When Zr2FeCu (Fm-3m) is calculated with r²SCAN, the mean spins by Hirshfeld partitioning (Fe) is 1.65 μB.